{"formula": "RbAsO3", "sg": "Pm-3m", "xc": "PBEsol", "Poisson's ratio (Hill average)": 0.134, "longitudinal speed of sound in a polycrystal [km/s]": 6.783, "transverse speed of sound in a polycrystal [km/s]": 4.409, "elastic Debye temperature [K]": 634.8}
{"formula": "CaCdNi5Zn5", "sg": "P3m1", "xc": "RPBE", "volume [Å³ per atom]": 15}